First-principles data

At the r2SCAN + T-matrix and Boltzmann transport level, molybdenum on the carbon site (Mo_C) in 4H-silicon carbide (4H phase, hexagonal carbon site, charge state 0, Mo displaced on relaxation as in a vacancy-interstitial pair, defect density 1e20 cm^-3) (remark: this method missed its lab check) shows a lattice thermal conductivity at 300 K (perpendicular to c) of 141 W/(m K) and a lattice thermal conductivity at 300 K (along c) of 128 W/(m K).